Simulation summary

Task: estimate the PBEsol result for AlBAs2 (R3m) (-0.8% biaxial strain in the (0001) plane).
Answer: single-crystal elastic constant C33 234.9 GPa, single-crystal elastic constant C44 51.02 GPa, strain energy Es 1.458 meV per atom, average of the two in-plane principal stresses (tension taken as positive) -1.590 GPa, isotropic Poisson ratio (VRH) 0.235 and aggregate compressional wave velocity VP 6.377 km/s

Q: What does PBEsol give for Ga2PSb (P3m1)?
A: The single-crystal elastic constant C33 is 145.3 GPa, the single-crystal elastic constant C44 is 29.93 GPa, the isotropic Poisson ratio (VRH) is 0.258, the Vickers hardness HV from an empirical formula is 5.516 GPa, the aggregate compressional wave velocity VP is 4.720 km/s and the vt (polycrystal) is 2.697 km/s.